DFT results

Formula; Space group; System; Method; Result; experimental value
monoclinic SrMo2O4(AsO4)2 (102) surface; P2_1/c; -; r²SCAN; surface energy per unit area 0.51 J/m2; -
rhombohedral GeO2; R-3; -; r²SCAN; ΔEf -1.73 eV atom⁻¹; GeO2 (phase not stated): formation enthalpy = -538 kJ/mol (298 K)
triclinic Zr2Si2Te4Se3; P-1; -; r2SCAN+rVV10; bulk modulus B0 22 GPa; -
orthorhombic Be9Zn3As4Te6; C222; neutral missing Te atom, Te-rich; r²SCAN; defect formation energy 4.39 eV; -
LiIrAl2; Fm-3m; -; r2SCAN+rVV10; "shear modulus μ 70 GPa; E 181 GPa"; -
Ge2TeBr2; R-3m; -; rev-vdW-DF2; calculated band-gap energy 1.47 eV; -
ZrCu4Al; F-43m; (331) surface; r²SCAN; surface energy per unit area 1.72 J/m2; -
brannerite-type MnV2O6; C2/m; -; r2SCAN+U; bulk modulus B0 79 GPa; -